DFT results

With DFT-HSE06, we obtain for Se substituting for Mg (SeMg) in MgCN₂ (space group R3̄m, rhombohedral) (Se doping level: 25%) a c of 14.12 Å, an average distance from the impurity site to the 6 nearest atoms of 2.389 Å and a change in average atomic volume of 9.695 %.

Calculations on Ge substituting for Pb (GePb) (3-fold site) in tetragonal Pb₃O₄ (site fraction 1/12) with DFT-r2SCAN yield a c of 6.594 Å, an average distance from the impurity site to the 3 nearest atoms of 1.927 Å and a change in average atomic volume of -1.969 %.

Calculations on Cd at a substitutional site (CdHg) (site 1 of 2) in Hg (space group P6₃/mmc, hexagonal) (Cd doping level: 25%) with DFT-r2SCAN yield a c of 10.81 Å.

Calculations on Zr substituting for Hf (ZrHf) (site 1 of 3) in Hf₆TiN₇ (space group R3̄m, rhombohedral) (Zr doping level: 16.7%) with DFT-r2SCAN (remark: doubtful) yield a c of 54.46 Å.

With DFT-PBEsol, we obtain for Mn₂NiPd (space group P4/mmm, tetragonal) (remark: doubtful) a c of 3.285 Å.

With DFT-r2SCAN, we obtain for I substituting for Cl (10-fold site) in BaSrCl4 (space group R-3m) (1 in 16) (remark: doubtful) a c of 24.84 Å.

With DFT-HSE06, we obtain for Cr substituting for Ag (CrAg) in AgNCO (space group R3̄, rhombohedral) (site fraction 1/6) a c of 5.696 Å, an average distance from the impurity site to the 2 nearest atoms of 2.143 Å and a change in average atomic volume of -1.578 %.

With DFT-r2SCAN, we obtain for vanadium substituting for Ti in δ′-Ti₂N (space group I4₁/amd, tetragonal) (V doping level: 25%) a c of 8.644 Å, an average distance from the impurity site to the 3 nearest atoms of 1.997 Å and a change in average atomic volume of -3.760 %.

With DFT-r2SCAN, we obtain for Al substituting for Au (AlAu) in TiAu₄ (space group I4/m, tetragonal) (Al doping level: 25%) a c of 4.560 Å, an average distance from the impurity site to the 12 nearest atoms of 2.907 Å and a change in average atomic volume of -1.636 %.

With DFT-r2SCAN, we obtain for Al substituting for Ni (AlNi) in NiSi (space group Pmmn, orthorhombic) (site fraction 1/16) a c of 4.697 Å, an average distance from the impurity site to the 6 nearest atoms of 2.510 Å and a change in average atomic volume of 1.888 %.

With DFT-HSE06, we obtain for Br substituting for O (BrO) in akimotoite (MgSiO₃) (Br doping level: 4.17%) a c of 13.97 Å, an average distance from the impurity site to the 3 nearest atoms of 2.399 Å and a change in average atomic volume of 8.534 %.

With DFT-r2SCAN, we obtain for Bi substituting for Te (BiTe) (next to 1 Au and 2 Sb) in BaAuSbTe₃ (space group P2₁/m, monoclinic) (site fraction 1/12) (remark: doubtful: the cells may differ in a second way, such as a distortion that only some of them made, so their differences needn't come from the stated change) a c of 10.27 Å, an average distance from the impurity site to the 3 nearest atoms of 2.927 Å and a change in average atomic volume of 3.363 %.

Calculations on InNH₅OF₄ (space group P1̄, triclinic) with DFT-r2SCAN yield a c of 6.776 Å.

With DFT-r2SCAN, we obtain for Zn substituting for Ga (ZnGa) (4-fold site) in Ba₂CuGa₃Ge₄ (space group C222, orthorhombic) (site fraction 1/9) a c of 10.24 Å, an average distance from the impurity site to the 4 nearest atoms of 2.616 Å and a change in average atomic volume of -0.595 %.

Calculations on vanadium substituting for U in Cs₂US₄ (space group I4/mmm, tetragonal) (site fraction 1/5) with DFT-PBEsol yield a c of 16.97 Å, an average distance from the impurity site to the 6 nearest atoms of 2.449 Å and a change in average atomic volume of -1.670 %.

With r2SCAN+D3(BJ), we obtain for Si substituting for S (SiS) in 1T-PtS₂ (site fraction 1/18) (remark: doubtful: the k-mesh, or the interpolation on it, may be too coarse) a c of 4.831 Å and a change in average atomic volume of -5.624 %.

With r2SCAN+rVV10, we obtain for Mn substituting for Ta (site 1 of 2) in 6R-TaS2 (space group R3m) (1 in 8) (remark: doubtful) a c of 35.86 Å and a change in average atomic volume of 0.982 %.

Calculations on Se substituting for O in α-cristobalite GeO2 (space group P41212) (1 in 16) with DFT-HSE06 yield a c of 7.361 Å, an average distance from the impurity site to the 2 nearest atoms of 2.306 Å and a change in average atomic volume of 7.471 %.

With DFT-r2SCAN, we obtain for Ga substituting for Mn in RbK2Mn2F7 (space group I4/mmm) (1 in 4) (remark: not the ground state; doubtful) a c of 21.80 Å and an average distance from the impurity site to the 6 nearest atoms of 2.143 Å.

Calculations on Ba2NiH4 (space group I4/mmm) with DFT-HSE06 (remark: doubtful: two programs disagree under PBEsol) yield a c of 14.79 Å.

With DFT-HSE06, we obtain for Ag substituting for W in SrWO4 (space group C2/c) (1 in 4) a c of 12.06 Å, an average distance from the impurity site to the 4 nearest atoms of 1.985 Å and a change in average atomic volume of 0.219 %.

With DFT-HSE06, we obtain for Re substituting for Cu in BaCu2O2 (space group I41/amd) (25% Re) a c of 10.90 Å, an average distance from the impurity site to the 2 nearest atoms of 1.790 Å and a change in average atomic volume of 7.602 %.

Calculations on As substituting for O (AsO) (next to 2 Zr) in Ruddlesden-Popper Ba₂ZrO₄ (site fraction 1/20) with DFT-HSE06 yield a c of 13.39 Å, an average distance from the impurity site to the 2 nearest atoms of 2.593 Å and a change in average atomic volume of 6.017 %.

With DFT-r2SCAN, we obtain for Sn substituting for Ge (6-fold site) in LaOsGe3 (space group I4mm) (16.7% Sn) a c of 10.38 Å, an average distance from the impurity site to the 2 nearest atoms of 2.617 Å and a change in average atomic volume of 4.481 %.

Calculations on P substituting for C (site 2 of 2) in C3N (space group Cmmm) (1 in 24) with rVV10 (remark: doubtful) yield a c of 6.274 Å.

Calculations on K on the Rb site in RbH<sub>2</sub>SeI (space group Pmma) (1 in 8) with DFT-HSE06 (remark: doubtful) yield a c of 6.694 Å and a change in average atomic volume of -0.483 %.

Calculations on Pt substituting for Sn in stannite Cu2HgSnSe4 (space group I-42m) (1 in 4) with DFT-r2SCAN (remark: doubtful: two programs disagree under PBEsol) yield a c of 11.35 Å.

Calculations on W substituting for Mo (W_Mo) in VMoO₅ (space group P4/n, tetragonal) (site fraction 1/4) with DFT-PBEsol (remark: doubtful) yield a c of 4.436 Å.

With DFT-r2SCAN, we obtain for Cl substituting for F (ClF) in α-cristobalite BeF₂ (space group P4₁2₁2, tetragonal) (site fraction 1/16) a c of 6.631 Å, an average distance from the impurity site to the 2 nearest atoms of 2.059 Å and a change in average atomic volume of 11.74 %.

With DFT-r2SCAN, we obtain for Pb substituting for Sb (PbSb) in SnSb₃ (space group R3̄m, rhombohedral) (site fraction 1/24) (remark: doubtful: two programs disagree under PBEsol) a c of 11.46 Å.

With r2SCAN+rVV10, we obtain for S substituting for Se (SSe) (next to 3 As) in Sn₂As₂Se₅ (space group P3̄m1, trigonal) (site fraction 1/20) (remark: doubtful: the cells may differ in a second way, such as a distortion that only some of them made, so their differences needn't come from the stated change) a c of 16.32 Å and a change in average atomic volume of -0.089 %.

Calculations on S substituting for I (SI) (site 1 of 2) in Cu₄I₃Cl (space group P4̄2m, tetragonal) (-1% biaxial strain in the (001) plane (indexed on the ordered cell), 16.7% S doping) with DFT-PBEsol (remark: doubtful) yield a c of 5.643 Å.